Relaxed structures from a DFT study of a free-standing (11-20) film of 10 cation layers cut from wurtzite (P63mc) AlN; with 4 H2O taken up on each face per 27 Å² cell

They can include metastable forms, forms that only their symmetry keeps from distorting, and reference structures, such as a clean host or a free molecule. Many lattices were held, and may come from another functional. Learned potentials proposed many of the starting structures, and made any amorphous part.

A film (20 Al, 16 H, 20 N and 8 O atoms), relaxed in r2SCAN+rVV10:
64
Lattice="4.9695 0 0 0 5.3723 0 0 0 37.5" pbc="T T F"
H 2.976 0.045 7.019
H 3.899 1.224 7.69
N 3.051 0.675 7.81
H 1.677 1.671 8.098
O 0.868 2.207 8.367
H 3.186 0.102 8.639
H 1.231 2.957 8.872
H 0.172 1.238 9.543
O 1.894 4.161 10.235
H 1.308 4.94 10.186
O 4.829 0.762 10.362
H 4.629 4.021 10.986
Al 2.472 3.584 11.75
Al 0.075 1.745 11.756
N 4.346 3.494 11.822
O 1.857 1.92 12.041
N 4.391 0.898 13.307
Al 0.01 4.483 13.314
N 1.901 4.511 13.303
Al 2.513 0.904 13.353
Al 0.013 1.795 14.868
N 1.91 1.801 14.895
Al 2.49 3.595 14.863
N 4.39 3.587 14.863
Al 2.495 0.904 16.435
N 4.392 0.9 16.419
Al 0.009 4.482 16.419
N 1.907 4.485 16.421
Al 0.01 1.796 17.97
N 1.906 1.798 17.982
Al 2.494 3.588 17.974
N 4.392 3.587 17.972
Al 2.495 0.902 19.53
N 4.391 0.9 19.518
Al 0.009 4.482 19.526
N 1.907 4.483 19.528
Al 0.01 1.795 21.065
N 1.907 1.798 21.081
Al 2.493 3.589 21.081
N 4.391 3.586 21.079
Al 2.497 0.903 22.633
N 4.394 0.898 22.606
Al 0.005 4.477 22.637
N 1.905 4.484 22.637
Al 0.027 1.796 24.147
N 1.905 1.802 24.193
Al 2.494 3.589 24.187
N 4.385 3.562 24.198
O 4.341 0.781 25.46
Al 2.559 0.955 25.744
N 1.861 4.579 25.677
Al 4.957 4.49 25.75
H 2.144 4.051 26.514
O 2.343 1.941 27.136
H 3.794 3.138 27.316
O 4.378 3.917 27.266
H 2.657 1.468 27.956
H 3.72 5.128 28.631
H 0.701 2.616 28.86
O 3.358 0.508 29.135
H 4.166 1.045 29.403
N 0.568 2.044 29.69
H 1.416 1.496 29.81
H 0.493 2.674 30.481

A film (20 Al, 16 H, 20 N and 8 O atoms), relaxed in r2SCAN+rVV10:
64
Lattice="4.9695 0 0 0 5.3723 0 0 0 37.8" pbc="T T F"
H 1.684 2.291 7.016
N 1.816 2.249 8.021
H 1.805 1.261 8.263
H 0.985 2.68 8.439
H 3.352 3.079 8.62
O 4.14 3.412 9.113
H 3.98 1.39 9.735
H 0.45 0.673 9.921
N 4.516 0.802 10.379
Al 3.752 4.416 10.458
O 2.064 4.803 10.591
H 1.945 0.294 11.034
Al 4.9 1.848 11.924
O 4.367 3.581 11.965
O 1.656 1.744 12.08
H 1.963 4.067 12.693
N 4.189 0.925 13.431
Al 2.311 0.956 13.471
Al 4.776 4.51 13.46
N 1.689 4.538 13.567
N 1.71 1.797 15.047
Al 4.786 1.797 15.009
Al 2.306 3.574 15.048
N 4.195 3.591 15.001
Al 2.299 0.895 16.584
N 4.196 0.899 16.563
N 1.711 4.478 16.587
Al 4.784 4.48 16.567
N 1.712 1.79 18.136
Al 4.785 1.79 18.119
Al 2.298 3.58 18.134
N 4.195 3.582 18.117
Al 2.3 0.893 19.685
N 4.197 0.894 19.669
N 1.711 4.474 19.687
Al 4.784 4.475 19.67
N 1.714 1.785 21.241
Al 4.785 1.788 21.221
Al 2.301 3.576 21.238
N 4.197 3.578 21.217
Al 2.304 0.886 22.796
N 4.198 0.886 22.758
N 1.713 4.464 22.803
Al 4.793 4.482 22.756
N 4.177 3.517 24.238
Al 4.799 1.727 24.333
Al 2.294 3.545 24.344
N 1.708 1.758 24.373
H 4.451 3.988 25.112
O 4.145 0.939 25.724
O 1.886 4.474 25.839
Al 2.42 0.835 25.88
H 4.434 2.389 26.772
O 4.553 3.252 27.214
Al 1.273 3.639 27.347
N 2.034 1.879 27.425
H 2.937 2.006 27.886
H 1.495 1.293 28.068
O 1.664 4.64 28.691
H 0.877 4.978 29.183
H 3.48 0.008 29.362
H 4.295 1.43 29.541
N 4.311 0.442 29.779
H 4.184 0.395 30.784

A film (20 Al, 16 H, 20 N and 8 O atoms), relaxed in r2SCAN+rVV10:
64
Lattice="4.9695 0 0 0 5.3723 0 0 0 37.6" pbc="T T F"
H 1.733 2.312 6.984
N 1.856 2.238 7.988
H 1.84 1.244 8.198
H 1.022 2.657 8.413
H 3.396 3.041 8.616
O 4.19 3.359 9.111
H 4.057 1.347 9.731
H 0.526 0.625 9.913
N 4.592 0.756 10.372
Al 3.823 4.371 10.455
O 2.136 4.762 10.593
H 2.02 0.256 11.03
Al 0.013 1.803 11.917
O 4.447 3.537 11.958
O 1.738 1.702 12.073
H 2.046 4.026 12.681
N 4.275 0.881 13.425
Al 2.397 0.912 13.462
Al 4.862 4.465 13.453
N 1.776 4.494 13.557
N 1.8 1.753 15.038
Al 4.875 1.753 15.002
Al 2.395 3.53 15.037
N 4.284 3.547 14.994
Al 2.39 0.851 16.574
N 4.287 0.855 16.558
N 1.801 4.435 16.574
Al 4.875 4.435 16.559
N 1.802 1.747 18.125
Al 4.876 1.747 18.115
Al 2.39 3.537 18.119
N 4.287 3.538 18.111
Al 2.39 0.851 19.673
N 4.287 0.851 19.669
N 1.802 4.433 19.665
Al 4.875 4.432 19.666
N 1.801 1.747 21.225
Al 4.873 1.745 21.223
Al 2.39 3.539 21.211
N 4.287 3.536 21.22
N 4.284 0.849 22.779
Al 2.384 0.856 22.78
N 1.804 4.434 22.753
Al 4.876 4.429 22.776
Al 4.87 1.742 24.331
N 1.792 1.769 24.341
Al 2.407 3.536 24.293
N 4.286 3.532 24.335
O 1.751 4.546 25.614
N 4.238 0.742 25.824
Al 2.362 0.843 25.892
Al 4.94 4.371 25.903
H 4.524 1.288 26.646
O 4.81 3.364 27.271
O 1.809 1.474 27.394
H 1.165 2.217 27.435
H 4.169 3.356 28.038
H 2.741 2.358 28.829
H 1.227 0.157 28.984
O 3.214 3.07 29.294
H 2.5 3.744 29.507
H 0.323 4.376 29.732
N 1.21 4.871 29.762
H 1.225 0.045 30.616
